Computed values

bare TiN(100) slab, reaction [C2H3O2]* + Mo(PhEt)2 → [C2H3O2]Mo(PhEt)* + PhEt (Mo(PhEt)2 = bis(ethylbenzene)molybdenum) at a full inhibitor layer of acetic acid (bound by AcOH → C2H3O2* + ½ H2; 5.6 per nm²), A = 1.78 nm², P = 10 Pa by transition-state theory on rev-vdW-DF2//r2SCAN+rVV10 (remark: not checked against measurements; a spectator ligand has slipped on or left its metal; an unconfirmed saddle; with estimated vibrations) => Arrhenius activation energy of the reaction from the adsorbed state at 250 °C 3.60 eV, log10 of the rate constant from the adsorbed state in s⁻¹ at 250 °C -21.9, common logarithm of the rate coefficient for the reverse process (per second) at 250 °C -1.9, log10 of the reactive sticking probability at 250 °C -37.5
hydroxylated ZrO2(-111) in the monoclinic phase, with 4.5 bridging OH/nm², reaction O-H* + Ru(EtCp)2 → O-Ru(EtCp)* + EtCpH (Ru(EtCp)2 = bis(ethylcyclopentadienyl)ruthenium) at a full inhibitor layer of acetylacetone (enol) (bound by Hacac + OH* → C5H7O2* + H2O; 3.0 per nm²), A = 1.33 nm², P = 10 Pa by transition-state theory on rev-vdW-DF2//r2SCAN+rVV10 (remark: not checked against measurements; from a constrained structure, not a true saddle; with estimated vibrations) => Arrhenius activation energy of the reaction from the adsorbed state at 250 °C 5.49 eV, log10 of the rate constant from the adsorbed state in s⁻¹ at 250 °C -40.4, log10 of the reactive sticking probability at 250 °C -53.9
bare W(110) surface, reaction imidazole → N2C3H3* + H* (by N-H scission), A = 1.13 nm², P = 10 Pa by transition-state theory on r2SCAN+rVV10 (remark: this method missed its lab check on sticking probabilities; with estimated vibrations) => Arrhenius activation energy of the reaction from the adsorbed state at 250 °C 0.91 eV, base-10 logarithm of the Arrhenius A factor for reaction from the adsorbed precursor state in s⁻¹ at 250 °C 13.7, log10 of the rate constant from the adsorbed state in s⁻¹ at 250 °C 5.0, common logarithm of the rate coefficient for the reverse process (per second) at 250 °C 0.2, log10 of the reactive sticking probability at 250 °C 0.0
Cu2O(100) with 5.6 bridging OH per nm² (a model of copper's native oxide), reaction O-H* + hexyne → O-(hexyne·H)* (hexyne = 3-hexyne), 1.43 nm² cell, gas at 10 Pa by transition-state theory on r2SCAN+rVV10 (remark: this method missed its lab check on sticking probabilities; a lower path may exist) => Arrhenius activation energy of the reaction from the adsorbed state at 250 °C 1.19 eV, base-10 logarithm of the Arrhenius A factor for reaction from the adsorbed precursor state in s⁻¹ at 250 °C 11.3, log10 of the rate constant from the adsorbed state in s⁻¹ at 250 °C -0.2, common logarithm of the rate coefficient for the reverse process (per second) at 250 °C -6.1, log10 of the reactive sticking probability at 250 °C -10.3